{"compound": "tetragonal Sr3HfZrO7", "space_group": "No. 107", "system": "lattice parameters set to Sr3HfTiO7 values", "method": "PBEsol", "conduction-band effective mass [m₀]": 0.49}
{"compound": "HfGe2Si3N8", "space_group": "Cc", "method": "r²SCAN", "conduction-band effective mass [m₀]": 0.42}
{"compound": "spinel ZnGa2O4", "space_group": "Fd-3m", "system": "+1.5% biaxial strain in the (001) plane", "method": "PBEsol", "conduction-band effective mass [m₀]": 0.23}
{"compound": "GaAl2P3", "space_group": "Cc", "system": "+1% uniaxial strain along [100]", "method": "EV93", "conduction-band effective mass [m₀]": 0.40}